Relaxed structures from a DFT study of one In atom on free-standing monolayer 1H-MoS2 with one S vacancy in the upper face, at 2% biaxial tension

They can include metastable forms and reference structures, such as a clean host or a free molecule. Learned potentials proposed many of the starting structures, and made any amorphous part.

A slab (InMo27S53, net moment 1 μB), relaxed in r2SCAN+rVV10:
81
Lattice="14.5613 8.407 0 -14.5613 8.407 0 0 0 17" pbc="T T F"
S -0.011 0.016 6.328
S -1.634 2.854 6.326
S 11.311 8.428 6.347
S -1.626 14.023 6.347
S 1.635 14.006 6.326
S -4.857 2.828 6.389
S 1.628 2.813 6.353
S 4.851 2.824 6.406
S -9.698 5.624 6.382
S -6.471 5.632 6.396
S -3.243 5.64 6.388
S 0.002 5.637 6.382
S 3.239 5.618 6.401
S 6.471 5.623 6.408
S 9.705 5.626 6.395
S -11.331 8.444 6.353
S -8.096 8.438 6.401
S -4.859 8.438 6.405
S -1.621 8.436 6.396
S 1.622 8.428 6.396
S 4.858 8.421 6.404
S 8.091 8.429 6.398
S -6.476 11.234 6.408
S -3.236 11.234 6.398
S 0 11.228 6.389
S 3.243 11.22 6.389
S 6.475 11.227 6.396
Mo -1.603 0.996 7.82
Mo 0.042 14.962 7.82
Mo 1.572 0.931 7.856
Mo -0.004 3.741 7.891
Mo 3.224 3.742 7.933
Mo -6.471 3.761 7.93
Mo -3.231 3.763 7.913
Mo 6.467 3.757 7.946
Mo -11.343 6.567 7.891
Mo -8.094 6.564 7.929
Mo -4.855 6.566 7.935
Mo -1.62 6.562 7.924
Mo 1.618 6.557 7.929
Mo 4.852 6.554 7.943
Mo 8.095 6.562 7.937
Mo 11.344 6.573 7.906
Mo -9.728 9.362 7.933
Mo -6.479 9.367 7.943
Mo -3.236 9.37 7.938
Mo 0.002 9.364 7.93
Mo 3.238 9.361 7.935
Mo 6.477 9.362 7.938
Mo 9.72 9.367 7.92
Mo -4.851 12.171 7.937
Mo -1.609 12.176 7.92
Mo 1.623 12.169 7.914
Mo 4.853 12.165 7.925
S -1.585 2.791 9.428
S 1.561 2.758 9.431
S -9.728 5.637 9.447
S -0.002 5.605 9.447
S -11.412 8.414 9.431
S 11.409 8.446 9.418
S -1.562 14.1 9.418
S 1.605 14.08 9.428
S -4.843 2.826 9.456
S 4.839 2.817 9.474
S -6.476 5.629 9.468
S -3.231 5.622 9.462
S 3.224 5.613 9.471
S 6.475 5.628 9.479
S 9.731 5.642 9.46
S -8.109 8.427 9.471
S -4.855 8.433 9.475
S -1.615 8.428 9.467
S 1.617 8.426 9.468
S 4.856 8.428 9.475
S 8.108 8.433 9.469
S -6.469 11.235 9.479
S -3.224 11.247 9.469
S 0.006 11.241 9.456
S 3.233 11.239 9.462
S 6.471 11.236 9.467
In 14.477 8.382 10.674

A slab (InMo27S53, net moment 1 μB), relaxed in r2SCAN+rVV10:
81
Lattice="14.5613 8.407 0 -14.5613 8.407 0 0 0 17" pbc="T T F"
In 13 9.276 5.853
S -4.852 2.803 8.044
S -1.609 2.85 7.981
S 1.661 2.791 8.009
S 0.029 5.614 8.047
S -11.304 8.411 8.018
S 11.308 8.373 8.001
S -1.615 13.967 8
S 1.656 13.965 7.992
S 0.03 16.782 8.023
S -9.685 5.593 8.052
S -6.459 5.602 8.062
S -3.229 5.615 8.053
S 3.263 5.596 8.064
S 6.489 5.59 8.074
S -8.077 8.4 8.067
S -4.845 8.401 8.072
S -1.603 8.4 8.063
S 1.643 8.4 8.064
S 4.873 8.392 8.072
S 8.096 8.393 8.059
S -9.686 11.199 8.068
S -6.462 11.193 8.074
S -3.226 11.187 8.06
S 0.021 11.187 8.054
S 3.262 11.188 8.058
S 6.486 11.196 8.062
S -4.846 13.984 8.057
Mo -1.592 0.97 9.471
Mo -12.946 9.327 9.521
Mo 0.045 14.898 9.481
Mo -6.457 3.729 9.591
Mo -3.221 3.731 9.569
Mo 0.031 3.715 9.551
Mo 3.248 3.718 9.59
Mo -8.079 6.53 9.598
Mo -4.84 6.53 9.602
Mo -1.6 6.527 9.59
Mo 1.641 6.529 9.595
Mo 4.872 6.524 9.609
Mo 8.113 6.527 9.6
Mo -9.707 9.328 9.595
Mo -6.464 9.329 9.611
Mo -3.22 9.33 9.604
Mo 0.02 9.329 9.597
Mo 3.257 9.331 9.605
Mo 6.492 9.33 9.603
Mo 9.728 9.339 9.571
Mo -8.075 12.13 9.611
Mo -4.838 12.128 9.601
Mo -1.598 12.131 9.577
Mo 1.642 12.135 9.58
Mo 4.869 12.133 9.594
Mo -3.2 14.923 9.563
Mo 3.232 14.945 9.56
S 1.59 2.733 11.094
S -4.823 2.788 11.114
S -1.561 2.75 11.075
S -6.46 5.593 11.135
S -3.214 5.582 11.126
S 0.022 5.572 11.111
S 3.245 5.582 11.137
S 6.496 5.595 11.144
S -11.394 8.389 11.098
S -8.095 8.393 11.14
S -4.839 8.395 11.144
S -1.597 8.391 11.134
S 1.636 8.395 11.138
S 4.876 8.397 11.144
S 8.13 8.402 11.13
S 11.428 8.41 11.056
S -9.706 11.191 11.137
S -6.455 11.198 11.147
S -3.209 11.207 11.134
S 0.02 11.21 11.121
S 3.249 11.21 11.133
S 6.49 11.204 11.134
S -4.811 14.008 11.123
S -1.551 14.049 11.078
S 4.846 14.014 11.116
S 1.61 14.053 11.093

A slab (InMo27S53, net moment 1 μB), relaxed in r2SCAN+rVV10:
81
Lattice="14.5613 8.407 0 -14.5613 8.407 0 0 0 17" pbc="T T F"
In -0.013 1.722 5.829
S -1.631 2.799 8.05
S 1.634 2.843 8.019
S -11.305 8.399 8.034
S 11.326 8.416 8.041
S -1.64 13.972 8.018
S 1.63 13.989 8.037
S 4.865 2.809 8.078
S -6.475 5.604 8.098
S -3.247 5.609 8.091
S -0.004 5.624 8.076
S 3.248 5.629 8.08
S 6.474 5.613 8.087
S 9.699 5.6 8.076
S -8.089 8.405 8.087
S -4.861 8.404 8.097
S -1.625 8.409 8.091
S 1.621 8.416 8.09
S 4.861 8.418 8.096
S 8.095 8.414 8.091
S -6.475 11.205 8.088
S -3.247 11.196 8.082
S -0.003 11.202 8.082
S 3.24 11.207 8.088
S 6.474 11.211 8.098
S 9.699 11.211 8.093
S 4.856 14.008 8.086
S 0.012 16.799 8.064
Mo 1.626 0.975 9.515
Mo -0.044 14.91 9.515
Mo -6.471 3.736 9.634
Mo -3.239 3.732 9.617
Mo 0.002 3.731 9.586
Mo 6.472 3.741 9.619
Mo 3.24 3.75 9.6
Mo -8.097 6.54 9.627
Mo -4.857 6.537 9.633
Mo -1.622 6.538 9.622
Mo 1.621 6.543 9.618
Mo 4.858 6.547 9.626
Mo 8.095 6.542 9.621
Mo -9.719 9.344 9.606
Mo -6.48 9.34 9.63
Mo -3.242 9.34 9.629
Mo -0.003 9.342 9.623
Mo 3.238 9.348 9.63
Mo 6.481 9.345 9.634
Mo 9.726 9.341 9.619
Mo 12.963 9.316 9.556
Mo -4.855 12.142 9.618
Mo -1.628 12.144 9.605
Mo 1.613 12.149 9.608
Mo 4.852 12.146 9.628
Mo -3.219 14.95 9.584
Mo 3.218 14.952 9.597
S -1.573 2.743 11.117
S 1.59 2.77 11.112
S 4.84 2.804 11.145
S 0 5.588 11.141
S -11.405 8.422 11.108
S 11.407 8.39 11.128
S -0.006 11.222 11.148
S -4.833 14.021 11.14
S -1.602 14.057 11.123
S 1.562 14.067 11.108
S -4.84 2.797 11.162
S -6.479 5.606 11.169
S -3.231 5.593 11.163
S 3.235 5.601 11.155
S 6.477 5.607 11.16
S -8.113 8.411 11.159
S -4.861 8.407 11.169
S -1.62 8.406 11.162
S 1.616 8.408 11.161
S 4.858 8.412 11.168
S 8.112 8.406 11.162
S -6.475 11.214 11.16
S -3.236 11.218 11.158
S 3.225 11.224 11.161
S 6.471 11.213 11.171
S 4.829 14.024 11.152
